formula & system & theory & remark & result \\
\hline
indium gallium oxide (amorphous, 1 In per 2 Ga) & O atom (bonded to 2 In and 1 Ga at 1.91 to 2.15 Å) (the lower in coupling of 2 such), defect-free, melt-quenched sample 3 & r2SCAN with semicore states & such values missed their lab check; a learned potential made the glass & C_Q(¹⁷O) -2.78 MHz \\
a single Au adatom on Ni(111) under 1.5% of biaxial compression & - & RPBE & - & nearest Ni neighbor distance in the transition-state geometry of the most favorable hop 2.51 angstrom; adatom height at the transition state of the easiest hop, relative to the clean surface's outermost atom 2.13 angstrom; Bader charge at the transition state for the most favourable hop -0.25 e; magnitude of the adatom's Hirshfeld spin moment at the transition state of the lowest-barrier hop 0.06 μB \\